DFT results

Crystal  System  Theory  Remark  Isotropic ¹¹⁹Sn hyperfine coupling a [MHz]  Axial ¹¹⁹Sn hyperfine coupling b (A∥ = a + 2b) [MHz]
rutile SnO₂  H-Zn pair (Hᵢ–Zn_Sn), charge 0, spin 1/2, about C1 symmetry, nucleus: Sn with 6 O at 2.01 to 2.15 Å, 2.15 Å from the atom with the most spin  DD-PBE0 on HSE06 geometries  the isotropic part lacks core polarization  142  5.58